{"compound": "clean Mo(110) surface", "system": "Se atom (bonded to 2 H, and to 2 Mo of the surface) of intact adsorbed H2Se, surface coverage 0.89 nm⁻²", "method": "r2SCAN+rVV10", "remark": "at best metastable, as a reacted form is lower", "bond distance R(Se–H) [angstrom]": 1.50, "Se–Mo(surf) bond length [angstrom]": 2.59, "height along the surface normal, measured from the adsorbate-free slab's topmost heavy atom [angstrom]": 2.2}